First-principles data

amorphous phase of InGaZnO4 (270 K/ps quench), Zn atom (bonded to 4 O; to 5 O without the defect; 3.92 Å from the defect) at an O vacancy holding one H (charge -1; as H on metal; the missing O was bonded to 1 In, 1 Ga and 2 Zn; nearest metals Ga at 1.9 Å, In at 2.2 Å, Zn at 2.2 Å, Zn at 2.7 Å and Zn at 3.6 Å) / r²SCAN (remark: such values missed their lab check; a learned potential made the glass; it may ionize in a larger cell; metals trap two of the electrons, and in HSE06 such forms are almost never as stable as charge +1) / quadrupole coupling C_Q of ⁶⁷Zn 27.7 MHz / field-gradient asymmetry η 0.46